Computed values

Calculations on Pt5Ge2 (No. 15) with GGA-PBEsol yield a lowest optical phonon frequency at Γ (imaginary shown as negative) of 51.77 cm^-1.
With HSE, we obtain for the (010) surface of Rb2AgTaS4 (Fddd) (6.8 Å film) an E_surf of 0.16 J/m².
With HSE, we obtain for Zr3Ta5C8 (No. 8) a density of states N(E) averaged over approximately E_F ± 0.4 eV of 0.224 states/eV per atom.
With GGA-PBEsol, we obtain for the (100) surface of MnPd10 (C2/m) (13.4 Å film) a magnetic moment of 0.47 μ_B/atom.
Calculations on Co5NiB2 (C2) with r²SCAN yield a density of states N(E) averaged over approximately E_F ± 0.4 eV of 0.713 states/eV per atom, a spin polarization around the Fermi energy of -51.39 % and a maximum local spin moment of 1.770 μ_B.
Calculations on ordered In0.5Ga0.125Al0.375Sb (No. 8) with GGA-PBEsol yield an arithmetic mean of the Voigt and Reuss shear moduli of 24.83 GPa, a modulus of elasticity (Hill average) of 63.50 GPa, an isotropic Poisson ratio (VRH) of 0.279 and a Vickers hardness H_V from an empirical formula of 3.750 GPa.
Calculations on the (10-10) facet of Pt3Sn (No. 194) (9.8 Å thick layer) with GGA-PBEsol yield an E_surf of 1.32 J/m².
With r²SCAN, we obtain for the (10-11) facet of HfFe6Sn6 (No. 191) (12.2 Å thick layer) (remark: not the ground state) an E_surf of 1.02 J/m².
Calculations on Sn3Ge3Se4Te2 (No. 8) with HSE (remark: doubtful: it includes the strain energy of another functional's geometry) yield a ΔH_f of -0.23 eV atom⁻¹.
With GW (G₀W₀@HSE06), we obtain for neutral P on the In site in ordered In0.25Ga0.75P0.75As0.25 (No. 6) (32-atom supercell) (remark: doubtful) a calculated largest spacing between adjacent energy levels near the Fermi level of 0.973 eV.
With MACE-MPA-0 (machine-learned potential), we obtain for the (111) facet of Co8N (No. 225) (12.3 Å thick layer) an E_surf of 2.38 J/m².
Calculations on Co4PtNi15 (P4/mmm) with r²SCAN yield a density of states N(E) averaged over approximately E_F ± 0.4 eV of 1.083 states/eV per atom, a spin polarization around the Fermi energy of -72.71 % and a maximum local spin moment of 2.052 μ_B.